First-principles data

Mn5FeIr3 in #63
functional: DFT (r2SCAN)
crystal density: 12.28 g/cm³
E_compound − E_competing phases: 50 meV per atom
atomisation energy per atom: 5.02 eV atom⁻¹
N(E_F): 0.48 per eV per atom

NaCuO2 (sodium cuprate(III)) in #12
functional: r²SCAN+U
crystal density: 4.34 g/cm³
E_compound − E_competing phases: -62 meV per atom

LaMoN3 in #62, non-spin-polarized
functional: DFT (r2SCAN)
crystal density: 7.01 g/cm³
atomisation energy per atom: 5.69 eV atom⁻¹

ZrTiGe2N5 in #11
functional: DFT (r2SCAN)
crystal density: 5.50 g/cm³
E_compound − E_competing phases: 79 meV per atom
atomisation energy per atom: 5.59 eV atom⁻¹

Gd2ZrO5 in #63
functional: DFT (r2SCAN)
crystal density: 6.23 g/cm³
E_compound − E_competing phases: 54 meV per atom
atomisation energy per atom: 7.20 eV atom⁻¹

La2ScNiPt2C4 in #6
functional: DFT (r2SCAN)
crystal density: 8.30 g/cm³
E_compound − E_competing phases: 98 meV per atom
atomisation energy per atom: 6.40 eV atom⁻¹
N(E_F): 0.43 per eV per atom

BaFe4O7 in C2/c
functional: r²SCAN+U
crystal density: 4.18 g/cm³
E_compound − E_competing phases: 45 meV per atom

SrCrF4 in #140
functional: r²SCAN+U
crystal density: 4.07 g/cm³
E_compound − E_competing phases: -6 meV per atom
experiment: SrCrF4 (I-4c2): density 4.11 g/cm³ (direct density measurement)

CaMgO2 (calcium magnesium dioxide) in #59
functional: DFT (r2SCAN)
crystal density: 3.19 g/cm³
E_compound − E_competing phases: 78 meV per atom
atomisation energy per atom: 5.39 eV atom⁻¹

NiAl2ZrN4 in Pc
functional: DFT (r2SCAN)
crystal density: 4.98 g/cm³
E_compound − E_competing phases: 93 meV per atom
atomisation energy per atom: 5.84 eV atom⁻¹

HoMnPS in #14
functional: r²SCAN+rVV10
crystal density: 6.09 g/cm³
E_compound − E_competing phases: 122 meV per atom

BaLa2Ga2As4 in #2
functional: DFT (r2SCAN)
crystal density: 5.63 g/cm³
E_compound − E_competing phases: 23 meV per atom
atomisation energy per atom: 4.25 eV atom⁻¹

PrZn3WN5 in #4
functional: DFT (r2SCAN)
crystal density: 6.54 g/cm³
E_compound − E_competing phases: 118 meV per atom

RuCd3Sn in R-3m
functional: r²SCAN+rVV10
crystal density: 7.86 g/cm³
atomisation energy per atom: 2.85 eV atom⁻¹

Co8TeO10 in #119
functional: r²SCAN+U+rVV10
crystal density: 5.30 g/cm³
E_compound − E_competing phases: 157 meV per atom

Sr2GeO3 in #61
functional: DFT (r2SCAN)
crystal density: 4.83 g/cm³
E_compound − E_competing phases: 82 meV per atom
atomisation energy per atom: 5.18 eV atom⁻¹